{"compound": "Cr2Pd3Pt3", "space_group": "Fmmm", "method": "r²SCAN-L", "remark": "doubtful: it includes the strain energy of another functional's geometry", "excess enthalpy over a mechanical mixture of Pm-3m CrPt3 and Pm-3m CrPd3 [meV per atom]": -17.38}